[MACE-MPA-0 (machine-learned potential)] AuCuSr2O4 (P4/mmm, no. 123): ΔEf = -1.7 eV atom⁻¹
[DFT-r2SCAN] NaGeO6I (P312, no. 149): average electron effective mass = 0.55 m_e